With r2SCAN meta-GGA, we obtain for an ordered alloy formed by replacing 1 out of every 16 W atoms with P in W (Im-3m) (neutral W15P supercell, space group Pm-3m, uniaxial tension along [100], transverse stresses relaxed) a bond length d of the most stretched W–W pair at a tensile strain of 12.5% of 3.556 angstrom, a bond length d of the most stretched W–W pair at a tensile strain of 13.9% of 3.616 angstrom, a bond length d of the most stretched W–W pair at a tensile strain of 15% of 3.658 angstrom, a bond length d of the most stretched W–W pair at a tensile strain of 16.2% of 3.719 angstrom and a bond length d of the most stretched W–W pair at a tensile strain of 17.5% of 3.773 angstrom.